| crystal | space group | case | measured | functional | remark | result |
|---|---|---|---|---|---|---|
| PNO | #9 | +1% (001) biaxial strain | - | DFT-PBEsol | - | strain energy Es 0.466 meV/atom; ⟨σ∥⟩ (tension positive) 0.730 GPa |
| KRbMg₃GeP₄ | #3 | uniaxially strained by +2.4% along [001] | - | DFT (LDA) | - | theoretical band gap Eg 0.8 eV |
| ICl3 | P-1 | at 4 GPa | - | PBEsol+D3 | without LO-TO splitting | top zone-centre optical mode 345 1/cm |
| Ge₇C | #38 | +1.6% (001) biaxial strain | - | DFT-r2SCAN | - | a 3.895 Å; b lattice parameter 7.789 Å; c-axis lattice parameter 10.74 Å; ρ_calc 5.305 g cm⁻³; mean nearest-neighbour (NN) spacing 2.252 Å; shortest C–neighbor distance in the first coordination shell 2.092 Å |
| Sc2Te3 | P21/m | - | - | SCAN | doubtful: it includes the strain energy of another functional's geometry | enthalpy of formation -1.4 eV atom⁻¹ |
| TiNb2V2N5 | P3m1 | - | - | DFT-HSE06 | - | theoretical band gap Eg 0.0 eV |
| PtNO₂F₆ | #65 | pressure: 4.5 GPa | - | DFT (LDA) | doubtful: the run may have ended in a false, metastable or unconverged electronic or spin state | mean atomic volume 10 Å^3/atom |
| ordered Zn₀.₅Hg₀.₅Se₀.₇₅Te₀.₂₅ | #156 | in the Cd₂Hg₂Se₃Te lattice | - | DFT-r2SCAN | - | mean nearest-neighbour (NN) spacing 2.634 Å; ⟨d⟩ from the Zn site to its 4 NNs 2.656 Å |
| β-lead(IV) oxide | #136 | - | - | MACE-MPA-0 (machine-learned potential) | - | lowest Γ-point phonon frequency excluding acoustic modes (imaginary reported as negative) 67.35 1/cm |
| CoV | Pm-3m | - | - | DFT-r2SCAN | - | density of electronic states g(E) within roughly 0.2 eV on either side of the Fermi level 0.510 states/eV per atom; average vF 3.108 10⁵ m/s; degree of spin polarisation around EF 68.31 %; highest spin moment of any atom 1.545 μ_B |
| Ag₃InSb₂ | #139 | - | - | PET-OMat-S (machine-learned potential) | - | mean atomic volume 24 Å^3/atom |
| ordered SrRu₂GeAs₀.₅P₀.₅ | #38 | - | - | DFT-HSE06 | - | mean atomic volume 19 Å^3/atom |
| ruthenium monoboride (RuB) | #194 | - | - | RPA@r²SCAN | - | total energy with respect to the P6̄m2 structure 49.44 meV/atom |
| Ba₂SrO₃ | #63 | pressure: 4.5 GPa | - | DFT-PBEsol | - | mean atomic volume 18 Å^3/atom |
| CaFe₂Al₃ | #123 | sheared by +3.38% between the [110] and [001] axes | - | DFT-r2SCAN | - | lowest Γ-point phonon frequency excluding acoustic modes (imaginary reported as negative) 116.9 1/cm |
| TaFeIr₂ | #119 | - | - | MS-B86bl | not the ground state | magnetic moment 0.6 μB per atom |
| ordered Ge₀.₅Si₀.₅NbSb | #115 | - | - | PET-OMat-S (machine-learned potential) | - | lowest Γ-point phonon frequency excluding acoustic modes (imaginary reported as negative) 105.2 1/cm |
| CaPbSSe | #160 | - | - | MN12-SX | - | theoretical band gap Eg 2.5 eV |
| HgCd₆SeTe₆ | #160 | - | - | DFT-r2SCAN | - | harmonic mean of the directional hole effective masses 0.173 m₀ |
| YGaOSe₂ | #129 | - | - | DFT (LDA) | - | mean atomic volume 18 Å^3/atom |
| ordered AgGa₀.₅Al₀.₅O₂ | #58 | - | - | TASK | - | theoretical band gap Eg 2.1 eV |
| KZn2BO3Cl2 | R32 | +0.75% biaxial strain in the (0001) plane | - | SevenNet-l3i5 (machine-learned potential) | - | strain energy Es 0.725 meV/atom; ⟨σ∥⟩ (tension positive) 0.717 GPa |
| Cd4SnGeO8 | C2/m | +0.5% biaxial strain in the (010) plane | - | HSE12 | - | theoretical minimum direct energy gap 2.380 eV; strain energy Es 0.460 meV/atom; ⟨σ∥⟩ (tension positive) 1.117 GPa |
| ordered Ga₀.₈Al₀.₂N | #119 | - | Ga0.8Al0.2N (alloy, P63mc): optical gap 3.88 eV (film, n-type, on sapphire, from transmission cut-off near 320 nm, nominal composition, optical transmission) | DFT-PBEsol | - | theoretical band gap Eg 2.1 eV |
| Ta₂V₂CN | #156 | - | - | PET-OMAD-S (machine-learned potential) | without LO-TO splitting | top zone-centre optical mode 671 1/cm |
| tantalum dioxyfluoride (TaO₂F) | #74 | - | TaO2F (Pm-3m): optical gap 4.1 eV (powder, diffuse reflectance) | AM05 | - | theoretical minimum direct energy gap 2.591 eV |
| Ta₂NbPd₆Al₃ | #65 | - | - | HISS+SOC | - | theoretical band gap Eg 0.0 eV |
| ZnPd₂Cu | #225 | +1.6% (110) biaxial strain | - | WC | - | density of electronic states g(E) within roughly 0.2 eV on either side of the Fermi level 0.183 states/eV per atom; average vF 9.192 10⁵ m/s |
| W | Ibam | - | - | MS-PBEl | - | density of electronic states g(E) within roughly 0.2 eV on either side of the Fermi level 0.952 states/eV per atom |
| NbPt₆Sn | #123 | - | - | DFT-PBEsol | - | bulk modulus B 244 GPa |
| GaBNAs | #187 | - | - | OFR2 | doubtful: it includes the strain energy of another functional's geometry | enthalpy of formation 0.1 eV atom⁻¹ |
| GaB₃P₂Sb₂ | #35 | - | - | DFT-HSE06 | doubtful: it includes the strain energy of another functional's geometry | enthalpy of formation 0.2 eV atom⁻¹ |